Simulation summary

compound	symmetry	system	theory	result
Li2TaO3	C2/m	-	DFT-r2SCAN	phonon cutoff frequency 747 cm⁻¹; maximum longitudinal phonon frequency at the Gamma point 739 cm⁻¹; average phonon frequency ⟨ω⟩ 358 cm⁻¹; Debye temperature from the mean phonon frequency 686 K; max. phononic bandgap width 0 cm⁻¹; E_ZPE 66.5 meV per atom
LaBa2SbO6	R-3	at 300 kelvin	DFT-r2SCAN	phonon frequency below which 50% of the heat is carried for a grain size of 100 nm 126 cm⁻¹; phonon frequency below which 90% of the heat is carried for a grain size of 100 nm 388 cm⁻¹